DFT results

Formula & Symmetry & Case & Method & Remark & Compression modulus [GPa] \\
\hline
CoFe$_{3}$PdPt & P2/m & superlattice, 1/1 stacking & PET-OMat-S (machine-learned potential) & - & 185 \\
GaLaSe$_{2}$ & Pmn2$_{1}$ & - & MACE-MPA-0 (machine-learned potential) & - & 56 \\
SrCaGe2O6 & Pmma & 2 + 2 superlattice & rigid-ion Morse (force field) & - & 207 \\
CaGe$_{2}$N$_{2}$Sr & P4mm & superlattice, 1/1 stacking & DFT (PBEsol) & - & 80 \\
CaCdP & C2/m & - & PET-OMat-S (machine-learned potential) & - & 49 \\
Pt6SnPb & Fm-3m & 1 + 1 superlattice & PET-OMat-S (machine-learned potential) & - & 180 \\
AgAuCu$_{4}$ & Amm2 & superlattice, 1/1 stacking & MACE-MPA-0 (machine-learned potential) & - & 122 \\
Ir$_{6}$MnMo & P-6m2 & superlattice, 1/1 stacking & PET-OMat-S (machine-learned potential) & - & 274 \\
ordered Fe$_{3}$Si$_{0.5}$Ge$_{0.5}$ & P-4m2 & superlattice, 2/2 stacking & DFT (r2SCAN) & - & 172 \\
AsMo & I4$_{1}$md & - & DFT (PBEsol) & - & 204 \\
NaS$_{2}$Sc & P3m1 & - & MACE-MPA-0 (machine-learned potential) & - & 48 \\
InPbTi$_{4}$ & Amm2 & superlattice, 1/1 stacking & PET-OMat-S (machine-learned potential) & - & 98 \\
B$_{4}$VW & Pmmm & superlattice, 1/1 stacking & DFT (PBEsol) & - & 322 \\
Ni$_{3}$Rh & I4/mmm & - & PET-OMat-S (machine-learned potential) & - & 200 \\
Al$_{2}$CoCuPt & Pmn2$_{1}$ & superlattice, 2/2 stacking & EAM (force field) & doubtful: it relaxed to a cell whose proportions differ from the given one's by over 8% & 115 \\
FeNi$_{5}$ & Cmmm & - & EAM (force field) & - & 167 \\
Ga$_{2}$MgTi$_{2}$Zn & P-6m2 & superlattice, 1/1 stacking & hybrid DFT (HSE06) & - & 102 \\
HfZr2Rh3 & Immm & - & PET-MAD-S 1.6 (machine-learned potential) & - & 166 \\
CdMgO$_{2}$Sc$_{4}$ & R-3m & superlattice, 1/1 stacking & SevenNet-l3i5 (machine-learned potential) & - & 122 \\
B$_{2}$TiV & P2$_{1}$/m & superlattice, 4/4 stacking & PET-MAD-S 1.6 (machine-learned potential) & - & 196 \\
MoPdPt & Cmmm & superlattice, 1/1 stacking & hybrid DFT (HSE06) & - & 250 \\
Ni$_{3}$Ti$_{2}$ & I4/mmm & - & MACE-MPA-0 (machine-learned potential) & - & 134 \\
TaV$_{4}$Zr & F-43m & superlattice, 1/1 stacking & DFT (PBEsol) & - & 179 \\
ordered Al$_{0.5}$Ga$_{0.5}$N & R3m & superlattice, 1/1 stacking & DFT (PBEsol) & - & 195 \\
Ag$_{2}$AlGaS$_{4}$ & P3m1 & superlattice, 1/1 stacking & DFT (PBEsol) & - & 87 \\
MnFeNi4GaSi & P4mm & 2 + 2 superlattice & MACE-MPA-0 (machine-learned potential) & - & 167 \\
CoNiPt$_{2}$ & Pmmm & superlattice, 1/1 stacking & PET-OMat-S (machine-learned potential) & - & 189 \\
CaIr$_{2}$O$_{6}$Sr & C2/m & superlattice, 2/2 stacking & SevenNet-l3i5 (machine-learned potential) & - & 149 \\
Ca$_{2}$CuGe$_{3}$Zn$_{4}$ & P-4m2 & - & PET-OMAD-S (machine-learned potential) & - & 69 \\
Mn4FeCoGe2 & P-4m2 & 1 + 1 superlattice & MACE-MPA-0 (machine-learned potential) & - & 138 \\
Ca$_{6}$OSn$_{2}$ & P-3m1 & - & MACE-MPA-0 (machine-learned potential) & - & 39 \\
Pt6AgAu & P4/mmm & 1 + 1 superlattice & EAM (force field) & - & 254 \\